First-principles data

When a Mo atom (in C5MoO5; bonded to 5 C, and to Si and Ge of the surface) of reacted Mo(CO)6 (split into C5MoO5 (on Ge and Si) and CO (on Si)) on bare Si0.5Ge0.5(100), with buckled dimers (p(2×2)) (coverage 0.82 per nm²) is calculated with r²SCAN ΔSCF on r²SCAN+rVV10 geometries (remark: its lab check passed, but had no case like this; one random arrangement of the alloy; its calibration, in a metal, may not carry over; other products may be lower; less sure for a transition metal in a compound), the Mo 3d5/2 binding energy (referenced to the vacuum level of the adsorbate-free surface, calibrated to one measured line) is 233.23 eV.

We ran r²SCAN ΔSCF on r²SCAN+rVV10 geometries on a surface Mo atom (bonded to 10 Mo, and to W of the adsorbate; level with the adsorbate-free surface's top heavy atom) beside reacted W(NtBu)2(NMe2)2 (split into C10H24N3W (on Mo) and C2H6N (on Mo)) on clean Mo(110) surface (coverage 0.65 per nm²) (remark: its lab check passed, but had no case like this; other products may be lower) and found that its Mo 3d5/2 binding energy (referenced to the Fermi level, calibrated to one measured line) is 227.59 eV, its EB(Mo 3d5/2) − EB(substrate Mo 3d5/2) is -0.30 eV, its Mo 3d5/2 BE shift from the substrate line (initial-state part only) is -0.33 eV and its final-state relaxation term in BE(Mo 3d5/2) − BE(substrate Mo 3d5/2) is 0.03 eV.

We ran HSE06 ΔSCF on r²SCAN+rVV10 geometries on a Mo atom (bonded to 2 O and 2 Cl, and to 2 N of the surface) of intact adsorbed MoO2Cl2 on (10-10) surface of GaN with one NH2 group bound to each outermost gallium atom and one hydrogen atom to each outermost nitrogen atom (coverage 1.01 per nm²) (remark: its lab check passed, but had no case like this; its calibration, in a metal, may not carry over; less sure, as electrons probably drifted into a level that the hole pulls down; functionals disagree widely; less sure for a transition metal in a compound) and found that its Mo 3d5/2 binding energy (referenced to the vacuum level of the adsorbate-free surface, calibrated to one measured line) is 236.94 eV.